At the LDA level, In-substituted SrTiO3 perovskite (2 In replacing Ti, 1 O vacancy, 4-f.u. cell) (lowest arrangement found, stress-free, space group Cm, pseudocubic axes a ≤ b ≤ c) (remark: the same calculation in PBEsol on the r2SCAN+rVV10 structure missed its lab check) shows an optical relative permittivity parallel to a of 4.61, an optical dielectric constant along the b axis of 4.68 and a clamped-ion dielectric constant in the c direction of 4.45.
According to GGA-PBEsol, a rutile-based superlattice of TiO2 and HfO2 layered parallel to the (100) plane (2 and 1 cation planes in turn, stress-free, space group Pnn2, the ideal rutile cell's axes) (remark: the same calculation in PBEsol on the r2SCAN+rVV10 structure missed its lab check; the rutile cell can't hold a distortion that may lower it) has an optical relative permittivity parallel to a of 6.09, an optical dielectric constant along the b axis of 6.16 and a clamped-ion dielectric constant in the c direction of 6.60.
According to LDA, perovskite SrTiO3 ((001) film at +0.5% biaxial strain, space group Ima2, pseudocubic axes a ≤ b) (remark: the same calculation in PBEsol on the r2SCAN+rVV10 structure missed its lab check; its symmetry isn't settled) has an optical relative permittivity parallel to a of 6.27, an optical dielectric constant along the b axis of 6.27 and a clamped-ion dielectric constant in the c direction of 6.33.
At the LDA level, a (001) TiO2/HfO2 SL (anatase) (3 and 1 cation planes in turn, stress-free, space group P-421m, the ideal anatase cell's axes a ≤ b) (remark: the same calculation in PBEsol on the r2SCAN+rVV10 structure missed its lab check) shows an optical relative permittivity parallel to a of 6.23, an optical dielectric constant along the b axis of 6.23 and a clamped-ion dielectric constant in the c direction of 5.54.
At the GGA-PBEsol level, a (001) superlattice of rutile TiO2 and GeO2 (1 and 1 cation planes in turn, stress-free, space group Cmmm, the ideal rutile cell's axes a ≤ b) (remark: the same calculation in PBEsol on the r2SCAN+rVV10 structure missed its lab check) shows an optical relative permittivity parallel to a of 5.53, an optical dielectric constant along the b axis of 5.53 and a clamped-ion dielectric constant in the c direction of 6.78.
According to LDA, rutile TiO2 with 2 Ti replaced by Ga and 2 O by Cl in a supercell of 8 formula units (lowest arrangement found, stress-free, space group Cm, the ideal rutile cell's axes a ≤ b) (remark: the same calculation in PBEsol on the r2SCAN+rVV10 structure missed its lab check) has an optical relative permittivity parallel to a of 5.62, an optical dielectric constant along the b axis of 5.62 and a clamped-ion dielectric constant in the c direction of 6.74.
At the LDA level, Ca-doped SrTiO3 perovskite (4 Ca replacing Sr per 8 f.u.) (one quasi-random cell, (001) film at -2% biaxial strain, space group P42mc, pseudocubic axes a ≤ b) (remark: the same calculation in PBEsol on the r2SCAN+rVV10 structure missed its lab check; for one orientation of the dopants) shows an optical relative permittivity parallel to a of 5.98, an optical dielectric constant along the b axis of 5.98 and a clamped-ion dielectric constant in the c direction of 5.31.
According to GGA-PBEsol, rutile TiO2 with 2 Al for Ti and 1 O vacancy in 8 formula units (lowest arrangement found, (110) film clamped to the lattice of MoO2, space group P1, the ideal rutile cell's axes a ≤ b) (remark: the same calculation in PBEsol on the r2SCAN+rVV10 structure missed its lab check) has an optical relative permittivity parallel to a of 5.22, an optical dielectric constant along the b axis of 5.20 and a clamped-ion dielectric constant in the c direction of 6.40.
According to LDA, Be-doped rock-salt MgO (12 Be replacing Mg in 16 formula units) (lowest arrangement found, stress-free, space group I4132, pseudocubic axes a ≤ b ≤ c) (remark: the same calculation in PBEsol on the r2SCAN+rVV10 structure missed its lab check; the rock-salt cell is probably only metastable; the structure is a saddle, not a minimum) has an optical relative permittivity parallel to a of 3.54, an optical dielectric constant along the b axis of 3.54 and a clamped-ion dielectric constant in the c direction of 3.54.
According to LDA, the perovskite polymorph of SrHfO3 (stress-free, space group Pnma, pseudocubic axes a ≤ b ≤ c) (remark: the same calculation in PBEsol on the r2SCAN+rVV10 structure missed its lab check) has an optical relative permittivity parallel to a of 4.44, an optical dielectric constant along the b axis of 4.47 and a clamped-ion dielectric constant in the c direction of 4.47.
According to PBEsol on r²SCAN+rVV10 geometries, perovskite SrHfO3 with 2 N for O and 1 O vacancy in 8 formula units (lowest arrangement found, stress-free, space group P1, pseudocubic axes a ≤ b ≤ c) (remark: this method missed its lab check) has an optical relative permittivity parallel to a of 4.53, an optical dielectric constant along the b axis of 4.71 and a clamped-ion dielectric constant in the c direction of 4.77.
According to GGA-PBEsol, Ba-doped SrTiO3 perovskite (1 Ba replacing Sr per 4 f.u.) ((001) film at 0% biaxial strain, space group Pm, pseudocubic axes a ≤ b) (remark: the same calculation in PBEsol on the r2SCAN+rVV10 structure missed its lab check; for one orientation of the dopants) has an optical relative permittivity parallel to a of 6.14, an optical dielectric constant along the b axis of 6.14 and a clamped-ion dielectric constant in the c direction of 6.19.
According to GGA-PBEsol, TiO2 (anatase) ((001) film at -2% biaxial strain, space group I41/amd, the ideal anatase cell's axes a ≤ b) (remark: the same calculation in PBEsol on the r2SCAN+rVV10 structure missed its lab check) has an optical relative permittivity parallel to a of 6.79, an optical dielectric constant along the b axis of 6.79 and a clamped-ion dielectric constant in the c direction of 6.14.
According to GGA-PBEsol, perovskite SrHfO3:Y,Nb (1 Y_Hf + 1 Nb_Hf per 8 f.u.) (lowest arrangement found, stress-free, space group P-1, pseudocubic axes a ≤ b ≤ c) (remark: the same calculation in PBEsol on the r2SCAN+rVV10 structure missed its lab check) has an optical relative permittivity parallel to a of 4.51, an optical dielectric constant along the b axis of 4.55 and a clamped-ion dielectric constant in the c direction of 4.51.
According to PBEsol on r²SCAN+rVV10 geometries, anatase TiO2 with 3 Ti replaced by Zr in a supercell of 8 formula units (one quasi-random cell, stress-free, space group P2, the ideal anatase cell's axes a ≤ b) (remark: this method missed its lab check) has an optical relative permittivity parallel to a of 5.90, an optical dielectric constant along the b axis of 5.90 and a clamped-ion dielectric constant in the c direction of 5.39.
According to GGA-PBEsol, Zr-doped CaTiO3 perovskite (6 Zr replacing Ti per 8 f.u.) (one quasi-random cell, stress-free, space group P21, pseudocubic axes a ≤ b ≤ c) (remark: the same calculation in PBEsol on the r2SCAN+rVV10 structure missed its lab check) has an optical relative permittivity parallel to a of 4.99, an optical dielectric constant along the b axis of 4.95 and a clamped-ion dielectric constant in the c direction of 4.79.
At the PBEsol on r²SCAN+rVV10 geometries level, Mg-substituted SrTiO3 perovskite (1 Mg replacing Ti, 1 O vacancy, 8-f.u. cell) (lowest arrangement found, stress-free, space group P1, pseudocubic axes a ≤ b ≤ c) (remark: this method missed its lab check; its symmetry isn't settled) shows an optical relative permittivity parallel to a of 5.69, an optical dielectric constant along the b axis of 5.68 and a clamped-ion dielectric constant in the c direction of 5.70.
At the LDA level, rutile TiO2 with 1 Ti replaced by Mg and 2 O by F in a supercell of 16 formula units (lowest arrangement found, stress-free, space group C2/m, the ideal rutile cell's axes a ≤ b) (remark: the same calculation in PBEsol on the r2SCAN+rVV10 structure missed its lab check) shows an optical relative permittivity parallel to a of 6.65, an optical dielectric constant along the b axis of 6.65 and a clamped-ion dielectric constant in the c direction of 8.05.
At the PBEsol on r²SCAN+rVV10 geometries level, a (001) superlattice of rock-salt SrO and BaO (1 and 1 cation planes in turn, stress-free, space group P4/mmm, pseudocubic axes a ≤ b) (remark: this method missed its lab check; its symmetry isn't settled) shows an optical relative permittivity parallel to a of 4.08, an optical dielectric constant along the b axis of 4.08 and a clamped-ion dielectric constant in the c direction of 4.08.
At the GGA-PBEsol level, rutile-type TiO2 with 1 Zr substituted for Ti per 16 formula units (stress-free, space group Fmm2, the ideal rutile cell's axes a ≤ b) (remark: the same calculation in PBEsol on the r2SCAN+rVV10 structure missed its lab check) shows an optical relative permittivity parallel to a of 7.14, an optical dielectric constant along the b axis of 7.14 and a clamped-ion dielectric constant in the c direction of 8.43.
At the GGA-PBEsol level, the perovskite polymorph of CaTiO3 ((001) film at +1% biaxial strain, space group P1, pseudocubic axes a ≤ b) (remark: the same calculation in PBEsol on the r2SCAN+rVV10 structure missed its lab check) shows an optical relative permittivity parallel to a of 6.07, an optical dielectric constant along the b axis of 6.07 and a clamped-ion dielectric constant in the c direction of 6.22.
According to LDA, the perovskite polymorph of BaTiO3 ((001) film clamped to the lattice of SrRuO3, space group P4mm, pseudocubic axes a ≤ b) (remark: the same calculation in PBEsol on the r2SCAN+rVV10 structure missed its lab check) has an optical relative permittivity parallel to a of 6.44, an optical dielectric constant along the b axis of 6.44 and a clamped-ion dielectric constant in the c direction of 5.62.
According to PBEsol on r²SCAN+rVV10 geometries, rutile TiO2 with 1 Ti replaced by In and 1 O by F in a supercell of 8 formula units (lowest arrangement found, stress-free, space group Cm, the ideal rutile cell's axes a ≤ b) (remark: this method missed its lab check) has an optical relative permittivity parallel to a of 6.45, an optical dielectric constant along the b axis of 6.45 and a clamped-ion dielectric constant in the c direction of 7.29.
According to PBEsol on r²SCAN+rVV10 geometries, Ruddlesden-Popper-type Sr2TiO4 with barium substituting for 4 of the strontium atoms in 4 formula units (lowest arrangement found, stress-free, space group P4/nmm, the ideal Ruddlesden-Popper cell's axes a ≤ b) (remark: this method missed its lab check) has an optical relative permittivity parallel to a of 5.25, an optical dielectric constant along the b axis of 5.25 and a clamped-ion dielectric constant in the c direction of 4.92.